Computed values

Crystal  Case  Theory  Remark  Result
amorphous oxide with a metal composition of In:Ga:Zn = 2:1:1  O atom (neighbours In at 2.07 Å (which has 4 O), In at 2.16 Å (5 O), In at 2.20 Å (5 O), In at 2.30 Å (4 O); 2.46 Å from the defect) at an O vacancy holding two H (charge 0; as two H on metals; the missing O was bonded to 3 In; nearest metals In at 1.9 Å, In at 2.1 Å, In at 2.3 Å, In at 3.1 Å and Ga at 3.4 Å)  r²SCAN  not checked against measurements; a learned potential made the glass; with the core hole its sign may differ  initial-state O 1s binding-energy shift (relative to its element's mean in the defect-free film) 0.16 eV; initial-state O 1s binding-energy shift (relative to the same atom without the defect) 0.47 eV
(101) surface of α-cristobalite SiO2 with 4.9 Q³ silanols/nm²  band of the O-H stretch of weakly hydrogen-bonded OH bonded to Hf and Si (mixed with the O-H stretch of hydrogen-bonded OH bonded to Si; one mode per cell) at the reacting site after the step O-HfCl3* + Me2NNH2 → O-HfCl2(NHNMe2)* + HCl (earlier: HfCl4 binds at O-H and loses Cl as HCl), 1.6 nm² per periodic cell  r2SCAN+rVV10  such values missed their lab check in r2SCAN+rVV10; the product may have lower forms; rough for a hydrogen-bonded group  anharmonic wavenumber (Morse estimate) 3446 cm-1
β-Si3N4(0001) surface terminated with 6.0 NH2 and 6.0 NH per nm²  loss peak (mostly the scissor of NH2 bonded to Si) in the infrared difference spectrum (after less before, reacting groups only, field normal to the surface, 20 cm-1 line width) of the step N-H* + N-Hf(NH2)3* → (N)2Hf(NH2)2* + NH3 (earlier: HfCl4 binds at N-H and loses Cl as HCl, then NH3 replaces the grafted group's Cl with NH2, releasing HCl (three times)), 1.5 nm² per periodic cell  r2SCAN+rVV10  such values missed their lab check in r2SCAN+rVV10; the product may have lower forms  harmonic wavenumber 1576 cm-1
adsorbed CO2 on bare Al(111)  coverage 0.91 per nm², reacted: split into O (on Al) and CO (on Al), 1 C-O bond opened  vdW-DF2  the same calculation in r2SCAN+rVV10 missed its lab check; other products may be lower  reactive adsorption energy from the gas (negative if exothermic) -2.09 eV
dissociation RuCl4* → RuCl3* + Cl* on the mixed Ru/Si-terminated RuSi(110) surface (CsCl structure) precovered with 4.1 N(CH3)2 per nm²  slab cell with a surface area of 0.97 nm²  RPBE//rev-vdW-DF2  the saddle has no imaginary mode on a rigid slab; the surface itself rearranges; the layer rearranges into a higher form than its reference, and a lower one may exist; any barrier to entering the layer is left out  energy of the transition state relative to the gas-phase reactant 1.57 eV
bare Ge(100) p(2×2) surface with tilted dimers  O atom (bonded to 2 H, and to Ge of the surface) of intact adsorbed H2O, areal coverage of 0.78 per square nanometer  PBEsol ΔSCF on r2SCAN+rVV10 geometries  -  core-level O 1s binding energy (from the vacuum level of the adsorbate-free surface, calibrated to one measured line) 538.91 eV
gaseous SbMe3  name: trimethylantimony  G0W0@ωB97X-D3(BJ)//ωB97X-D3(BJ)  not checked against measurements  binding energy of occupied level 8 (counted from the highest, with levels of like energy grouped) 22.9 eV
cassiterite (tin dioxide)  bismuth on the tin site, total magnetic moment 1 μB for q = 0 and 0 μB for q = -1  r²SCAN  such energies were too low in their lab check  vertical photoionization energy (electron release from charge -1) 0.72 eV; vertical emission energy if radiative (hole capture at charge -1) 1.06 eV
amorphous Hf2Si2O5N2  reaction Hf-N + H2 → Hf-H + H-N of one molecule with one Hf-N bond, at one 2.05 Å bond picked for a low product, with the attacked Hf bonded to 3 N and 3 O, and the leaving N to 1 Si and 2 Hf at angles of 116° and 130° to the bond, at the transition state  r2SCAN+rVV10  a learned potential made the glass; the attacked bond doesn't fully break  Bader charge of the attacked Hf 2.53 e; Bader charge of the leaving N -1.88 e; Bader charge of the molecule's attacking H -0.36 e; Bader charge of the transferred H 0.28 e
clean RuAl(110) surface  ordered monolayer of the alkyne C14H26 (R-C≡CH → RCC* + ½ H2, R = dodecyl), 3.99 molecules/nm², 1 per cell  optB88-vdW on rev-vdW-DF2 geometries  not checked against measurements; r2SCAN+rVV10's magnetism here may be an artefact  reaction energy per molecule (from the uncoated surface and the gas, negative if favourable) -3.45 eV
Ti adatom on Si/Ti-terminated C54 TiSi2(100)  bulk termination without reconstruction, cell axes ordered so that a is shortest and c longest  RPBE  the same calculation in r2SCAN missed its lab check on pure metals' adatoms; a lower path may exist; may depend on the cell's size; may not be converged with the cell's size; uses lower magnetic states in which it wasn't relaxed; this ideal face wouldn't be stable in equilibrium; the path runs obliquely to this direction  migration barrier (along [0-11]) 2.01 eV; migration barrier counted from the lowest metastable state on its path (along [0-11]) 0.81 eV
otherwise hydrogen-covered InN(0001) surface  reaction CH3* + H* → CH4(g) (recombinative desorption) at two neighbouring top atoms (In-CH3 and In-H), three-quarters of the surface atoms H-terminated, A = 1.30 nm² per cell  transition-state theory on rev-vdW-DF2//r2SCAN+rVV10  r2SCAN+rVV10 missed its lab check on barriers  log10 of the rate constant of crossing the barrier in s⁻¹ (400 °C) 0.5; log10 of the rate constant of crossing the barrier in s⁻¹ (550 °C) 2.7; log10 of the rate constant of crossing the barrier in s⁻¹ (700 °C) 4.2